{"formula": "Pt5SnGe", "sg": "P4/mmm", "xc": "HSE06", "calculated electronic band gap Eg with SOC included [eV]": 0.00}